First-principles data

Calculations on a (001)-oriented surface of barium platinum phosphide Ba4PtP in C2/c, no. 15 (9.5 Å thick) with GGA-PBEsol yield an E_surf of 0.32 J/m2.